Computed values

With PBEsol, we obtain for YbFe2Ge2 (ytterbium iron germanide) [I4/mmm] a net magnetization of 0.45 Bohr magnetons per atom.